Ti2Mo4Si5 (#15), point defect Al_{Si} (next to 6 Mo, 3 Si and 1 Ti), sublattice concentration 1/20 | BEEF-vdW (remark: doubtful: it includes the strain energy of another functional's geometry) | substitution energy: 0.38 eV
Pd3NiSi4 (#6) | rev-vdW-DF2 | density of states within about 0.4 eV of the Fermi level: 0.298 states/eV per atom
ordered Ba0.5Ca0.5Mn2Bi2 (#6) | r²SCAN+rVV10 (remark: not the ground state; doubtful: it includes the strain energy of another functional's geometry) | energy of formation: -0.37 eV per atom
CsCaI3 (R-3c), (10-10) surface, 10.0 Å film | HISS | calculated band gap: 5.16 eV
TiCl2, point defect Sc_{Ti} in a sheet, sublattice concentration 1/12 | DFT-LDA (remark: doubtful) | work function: 4.58 eV
FeIrGa (#189), neutral point defect V_{Fe}, cell size N_atoms = 27 | r²SCAN | density of states within about 0.4 eV of the Fermi level: 0.414 states/eV per atom | spin polarisation near the Fermi level: -15.52 % | net spin moment of the cell: 27.43 μB | largest spin moment on one atom: 3.266 μB
AlVO4 (F-43m), Ge substituting for Al, 12.5% Ge | r²SCAN+rVV10 | net spin moment of the cell: 1 μB | largest spin moment on one atom: 0.238 μB
LuH2O2Cl (#62), point defect N_{O} (site 2 of 2), with 6.25% nitrogen | HSE | lattice constant a: 12.93 Å | lattice constant b: 3.522 Å | lattice constant c: 6.234 Å | mean distance from the doped site to its nearest neighbour: 1.019 Å | change in volume per atom: 1.148 %
SnSb2Te4 (#166), point defect Se_{Te} (3-fold site), sublattice concentration 1/16 | PET-OMAD-S (machine-learned potential) (remark: doubtful: it includes the strain energy of another functional's geometry) | substitution energy: -0.11 eV
(001)-oriented TiAl12 surface (#204), 11.4 Å thick film | DFT-LDA | density of states within about 0.2 eV of the Fermi level: 0.507 states/eV per atom
ordered Si0.5Sn0.5 (#69), neutral point defect V_{Sn}, 32-atom supercell, Sn-rich conditions | BEEF-vdW (remark: doubtful: it includes the strain energy of another functional's geometry) | defect formation energy: 0.88 eV
Mg2CdSn3O6 (Cm), neutral Mg vacancy (site 2 of 2), 48-atom cell, from the pure elements | HSE06+D3(BJ) (remark: doubtful: it includes the strain energy of another functional's geometry) | defect formation energy: 7.96 eV
ordered Cd0.5Zn0.5S0.25Te0.75 (#6), point defect In_{Zn} (next to 4 Te), sublattice concentration 1/8 | TASK | calculated widest gap near the Fermi level: 1.780 eV | calculated gap between filled and empty levels: 0.000 eV
MgYAl (P63/mmc) | r²SCAN+SOC | calculated band gap: 0.00 eV
Y2AgGa9 (#123), neutral point defect V_{Ga} (site 3 of 4), cell size N_atoms = 24 | r²SCAN | mean outward shift of the defect site's first shell of neighbours: -0.052 Å | largest shift of a host atom: 0.321 Å
V3Pt4Ni (#47), neutral antisite vanadium on the Ni sublattice, cell size N_atoms = 32 | r²SCAN | density of states within about 0.4 eV of the Fermi level: 0.905 states/eV per atom